Simulation summary

Crystal	Symmetry	Case	Functional	Remark	Substitutional energy [eV]
Nb5Se4	#87	rhenium replacing niobium (7-fold site), 1 in 15	DFT-PBEsol	-	2.34
ε-Fe5Al8	-	zinc replacing aluminum (11-fold site), 1 in 16	DFT-r2SCAN	-	0.31
InGaAlAs3	#156	tin replacing arsenic (next to 1 Al and 3 Ga), 1 in 12	DFT-r2SCAN	-	1.79
Sr2CuO3	Immm	La substituting for Sr, 1 in 10	r2SCAN+SOC	doubtful: it includes the strain energy of another functional's geometry	-1.65
RuIr3	#194	palladium replacing iridium, 1 in 18	TM	doubtful: it includes the strain energy of another functional's geometry	0.51
Sc4CuC2Sb	#187	gallium replacing antimony, 1 in 4	optPBE-vdW	doubtful: it includes the strain energy of another functional's geometry	0.35
Sr4PbS5	#139	antimony replacing sulfur (next to 6 Sr), 1 in 25	AM05	doubtful: it includes the strain energy of another functional's geometry	4.02
CrRh	#123	palladium replacing rhodium, 1 in 16	DFT-PBEsol	-	0.39